Calculated properties

Formula; Space group; Theory; Magnetization M [μB/atom]
Cr2 F1 O3; Cmcm, orthorhombic; r2SCAN+U; 0.83